DFT results

Crystal	System	Functional	Remark	Result
InMe3 adsorbed on aminated monoclinic HfO2(001), with 3.8 bridging NH2 and 3.8 bridging OH per nm²	intact molecule, surface coverage 0.95 nm^-2	RPBE-D3//r2SCAN+rVV10	not checked against measurements; the surface is metastable, as it has a lower form	ΔE_ads (negative means binding) -0.94 eV
TiBr4 adsorbed on amorphous SiO2 with 4.1 OH per nm²	coverage 0.69 per nm², intact	r2SCAN+rVV10	this method missed its lab check; one small patch, and a learned potential made the glass; the surface is metastable, as it has a lower form	ΔE_ads (negative means binding) -0.71 eV
NH3 adsorbed on β-Si3N4(0001) with 6.0 NH2 and 6.0 NH per nm²	coverage 0.67 per nm², intact	ωB97M-V//r2SCAN+rVV10	not checked against measurements	ΔE_ads (negative means binding) -0.27 eV
Hf(OMe)4 adsorbed on bare W(110)	intact molecule, surface coverage 0.88 nm^-2	vdW-DF2	the same calculation in r2SCAN+rVV10 missed its lab check; counts from the monomer, though the vapour can be largely dimers	ΔE_ads (negative means binding) -2.28 eV
SiMe3(NEt2) adsorbed on 4H-SiC(0001), with one OH on each top Si atom	coverage 1.02 per nm², intact	rev-vdW-DF2//r2SCAN+rVV10	not checked against measurements; an idealized termination	ΔE_ads (negative means binding) -0.51 eV
N2H4 on clean Mo(110)	intact molecule, surface coverage 0.89 nm^-2	r2SCAN+rVV10	this method missed its lab check	ΔE_ads (negative means binding) -1.89 eV
EtOH adsorbed on hydroxylated wurtzite ZnO(10-10), with 3.0 terminal OH, 3.0 bridging OH and 3.0 H2O per nm²	intact molecule, surface coverage 0.75 nm^-2	r2SCAN+rVV10	not checked against measurements	ΔE_ads (negative means binding) -0.82 eV
adsorbed HfI4 on hydroxylated alpha-Al2O3(0001), 15.3 bridging OH/nm²	intact molecule, surface coverage 0.73 nm^-2	ωB97M-V//r2SCAN+rVV10	not checked against measurements	ΔE_ads (negative means binding) -3.14 eV
SiCl3I on Co/Si-terminated CoSi(100)	-	r2SCAN+rVV10//rev-vdW-DF2	the same calculation in rev-vdW-DF2 missed its lab check; the slab's lower magnetic state isn't used	binding energy to the surface (negative if bound) -1.15 eV; formation energy ΔEf with respect to gaseous HCl, SiH4, HI and H2 -4.29 eV
SiF2 on the fully Si–H terminated Si(111) surface	intact molecule, surface coverage 0.87 nm^-2	RPBE-D3//r2SCAN+rVV10	not checked against measurements	ΔE_ads (negative means binding) -0.23 eV
acetylacetone (enol) adsorbed on bare hexagonal La2O3(0001)	intact molecule, surface coverage 0.83 nm^-2	HSE06-D3//r2SCAN+rVV10	at best metastable, as a reacted form is lower in r2SCAN+rVV10	ΔE_ads (negative means binding) -1.76 eV
CpH adsorbed on Ni/Si-terminated NiSi(010) (axes b < a < c)	-	optB88-vdW//rev-vdW-DF2	the same calculation in rev-vdW-DF2 missed its lab check	binding energy to the surface (negative if bound) -2.23 eV; formation energy relative to CH4(g) and H2(g) 3.75 eV
atomic Cl adsorbed on a free monolayer of WSe2	0.66 adsorbates per nm²	RPBE-D3//r2SCAN+rVV10	not checked against measurements	ΔE_ads (negative means binding) -1.03 eV; Ead referenced to 0.5 Cl2 0.26 eV
BHCl2 adsorbed on the Ir (111) facet	-	optB88-vdW//rev-vdW-DF2	the same calculation in rev-vdW-DF2 missed its lab check; some starts fell apart, so it may be short-lived	binding energy to the surface (negative if bound) -1.25 eV; formation energy (gas-phase references: HCl, BH3, H2) -3.04 eV
Ru(dmpd)2 adsorbed on Ru(0001) precovered with 5.0 H per nm²	1.59 nm² cell, dmpd: 2,4-dimethylpentadienyl	rev-vdW-DF2	this method missed its lab check on clean surfaces; the search may have missed a lower arrangement of the layer	binding energy to the surface (negative if bound) -0.88 eV; change in adsorption energy relative to the clean surface (positive = weaker binding) 0.24 eV
RuCp2 adsorbed on bare RuO2(110)	intact molecule, surface coverage 0.85 nm^-2	r2SCAN+rVV10	this method missed its lab check; the slab's magnetism is unchecked; the slab's magnetism is probably much exaggerated	ΔE_ads (negative means binding) -1.26 eV